Compound  Symmetry  System  Functional  Result
BaAlNpO6  P312  237Np Mössbauer spectrum  r²SCAN  Np isomer shift δ (vs. NpAl2) -80 mm/s; electric quadrupole interaction parameter eQV_zz for neptunium 49.22 mm/s; principal EFG component Vzz at the Np site 25.2 ×10²¹ V/m²; asymmetry parameter η of the Np EFG tensor 0.00
orthorhombic NpO6PaTl  Imma  237Np Mössbauer spectrum  r²SCAN  Np isomer shift δ (vs. NpAl2) -62 mm/s
Sr2PaNpS6  P21/c  237Np Mössbauer spectrum  r2SCAN+rVV10  Np isomer shift δ (vs. NpAl2) 19 mm/s
orthorhombic Au3NpPd2  Imm2  237Np Mössbauer spectrum  r²SCAN  Np isomer shift δ (vs. NpAl2) 18 mm/s
RbNiNpS4  P21/m  237Np Mössbauer spectrum  r²SCAN  Np isomer shift δ (vs. NpAl2) 0.00 mm/s
Tl2AcNpSe4  P2/m  237Np Mössbauer spectrum  r2SCAN+rVV10  Np isomer shift δ (vs. NpAl2) 25 mm/s
Li3PaNp2Te6  C2/m  237Np Mössbauer spectrum  r2SCAN+rVV10  Np isomer shift δ (vs. NpAl2) 24 mm/s
monoclinic BiCuNpO6  Cc  237Np Mössbauer spectrum  r²SCAN  Np isomer shift δ (vs. NpAl2) -79 mm/s
rhombohedral CsI6Np  R-3m  237Np Mössbauer spectrum  r²SCAN  Np isomer shift δ (vs. NpAl2) 0.00 mm/s
trigonal KMnNpO6  P312  237Np Mössbauer spectrum  r²SCAN  Np isomer shift δ (vs. NpAl2) -79 mm/s
Np2VCl8  C2/m  237Np Mössbauer spectrum  r2SCAN+rVV10  Np isomer shift δ (vs. NpAl2) 30 mm/s
monoclinic NpS4Tl5  C2/m  237Np Mössbauer spectrum  r2SCAN+rVV10  Np isomer shift δ (vs. NpAl2) 17 mm/s
monoclinic NpS3Tl3  P2_1/m  237Np Mössbauer spectrum  r2SCAN+rVV10  Np isomer shift δ (vs. NpAl2) 18 mm/s
orthorhombic MnNpPb2S5  Cmc2_1  237Np Mössbauer spectrum  r²SCAN  Np isomer shift δ (vs. NpAl2) -3 mm/s
AcScNpO6  P-31c  237Np Mössbauer spectrum  r²SCAN  Np isomer shift δ (vs. NpAl2) -62 mm/s
monoclinic Np2Rb3Te6Y  C2/m  237Np Mössbauer spectrum  r2SCAN+rVV10  Np isomer shift δ (vs. NpAl2) 25 mm/s